DFT results

Task: estimate the ωB97M-V/SMD//B3LYP-D4 result for the second transition state in the aqueous cleavage of the Ge-O bond of Ge(OH)3-OSiH3 (a cluster model of SiGe's oxide) by HF2⁻ (6 further explicit waters, etchant at 1 mol/L, associative path; at this point: Ge-O breaks and H transfer).
Answer: Ge-O Wiberg bond order (bond to the leaving group) 0.16, intrinsic atomic orbital charge on the central Ge 1.78 e and intrinsic atomic orbital charge on the leaving O -0.89 e

Task: estimate the ωB97M-V/SMD//B3LYP-D4 result for the fourth transition state in the aqueous cleavage of the Ge-O bond of GeF3-OSi(OH)3 (a cluster model of a silicate of Ge) by OH⁻ (3 further explicit waters, etchant at 1 mol/L, associative path; at this point: 2 H transfers).
Answer: Ge-O Wiberg bond order (bond to the leaving group) 0.55, intrinsic atomic orbital charge on the central Ge 1.78 e and intrinsic atomic orbital charge on the leaving O -1.02 e